## 4H-carborundum (P63mc), complex formed by a carbon interstitial and substitutional boron on the carbon site (C_i–B_C), 4H polytype, charge -1, on the C site with 4 Si at 1.89 Å
DFT (r2SCAN) results
remark: such values missed their lab check
initial-state C 1s binding-energy shift from the perfect crystal (one atom 3.3 Å from the defect's centre): -0.43 eV
initial-state C 1s binding-energy shift from the perfect crystal (mean over 2 atoms 3.5 Å from the defect's centre): -0.30 eV
initial-state C 1s binding-energy shift from the perfect crystal (one atom 4.6 Å from the defect's centre): -0.60 eV